Calculated properties

Formula & Symmetry & System & Method & Remark & Result \\
\hline
BiSbTe3 & - & 2D form & HSE06@PBE & doubtful & VBM depth below vacuum 5.3 eV \\
LiRhIn2 & Fm-3m & - & MS2 & doubtful: it includes the strain energy of another functional's geometry & formation energy from the elements -0.5 eV atom⁻¹ \\
BiSbSe2Te & - & sheet, +0.75% biaxial strain in its plane & HSE06@PBE & - & VBM depth below vacuum 5.9 eV \\
orthorhombic SeO2 (selenious anhydride) & Pmc21 & biaxially strained by -1% in the (001) plane & PET-OMAD-S+D3(BJ) (machine-learned potential) & - & E(ε) − E(0) 0.761 meV atom⁻¹; mean biaxial stress (tension positive) -0.913 GPa \\
cubic Cu2InMn & Fm-3m & - & DFT (PBE) & - & D(E) averaged from about 0.2 eV below to about 0.2 eV above EF 0.360 states/eV per atom; mean carrier speed at the Fermi energy 7.552 10⁵ m/s; spin polarisation of the electronic states near the Fermi level -13.49 %; largest atomic spin magnetic moment 3.656 Bohr magnetons \\
Ge3Si3N8 & P-6 & -0.5% uniaxial strain along [0001] & GLLB-SC & - & computed minimum direct band gap 5.138 eV \\
cubic K2MoCl6 (potassium hexachloromolybdate(IV)) & Fm-3m & - & SCAN & - & computed band gap Eg 0.0 eV \\
monoclinic ordered InP0.4As0.6 & C2 & - & PET-OMat-S+D3(BJ) (machine-learned potential) & - & bulk modulus B 57 GPa \\
monoclinic PtS4Sn & C2/m & - & optB88-vdW & - & cell volume per atom 22 Å^3/atom \\
tetragonal ordered Hf0.4Zr0.6O2 & I4/mmm & - & DFT (PBE) & - & formation energy from the elements -3.4 eV atom⁻¹ \\
tetragonal AsFeSY & P4/nmm & without spin polarization & WC & doubtful: it includes the strain energy of another functional's geometry & energy difference E − E(FM start) -197.9 meV per Fe atom \\
orthorhombic Mo5Nb & Cmmm & biaxially strained by +2% in the (001) plane & r2SCAN meta-GGA & - & D(E) averaged from about 0.2 eV below to about 0.2 eV above EF 0.508 states/eV per atom \\
trigonal Ge2S5SbSc & P3m1 & - & GLLB-SC & doubtful & CBM effective mass 0.78 m_e \\
rhombohedral Cr2Mn4VW & R-3m & - & PET-OMat-S (machine-learned potential) & - & softest optical mode frequency at q = 0 (negative if unstable) 118.9 1/cm \\
orthorhombic Cr2HfN6Ta3 & Pmm2 & - & r2SCAN meta-GGA & doubtful: it includes the strain energy of another functional's geometry & formation energy from the elements -1.1 eV atom⁻¹ \\
tetragonal CaO6PbSn2 & P4/mmm & - & DFT-LDA & - & CBM effective mass 0.24 m_e \\